DFT results

| crystal | symmetry | theory | volume per atom [Å^3/atom] |
|---|---|---|---|
| AlInGa4Te3S3 | Cm | PET-OMat-S+D3(BJ) (machine-learned potential) | 25.6 |
| Mg2BrI3 | Pm | LDA | 30.6 |
| HfAg₄Zn₅ | No. 123 | r²SCAN | 15.9 |
| IrCo₃Ni₂ | No. 156 | PET-OMat-S (machine-learned potential) | 11.7 |
| Na₂PdCl₆ | No. 148 | rVV10 | 23.1 |
| Sr2AlGeBi | P21/m | r²SCAN | 32.7 |
| Cd₅HgO₆ | No. 12 | r²SCAN | 13.3 |
| Y9Al3S2O | P-3m1 | r²SCAN | 24.8 |